crystal, symmetry, case, theory, remark, result
GaAl3P2Bi2, R3m, "biaxial ε∥ = +0.75%, (0001) plane", HSE03, -, calculated band-gap energy 0.00 eV
BeGaAlSe4, I-4, "biaxial ε∥ = +1.6%, (001) plane", HSE, without LO-TO splitting, top zone-centre optical mode 491 1/cm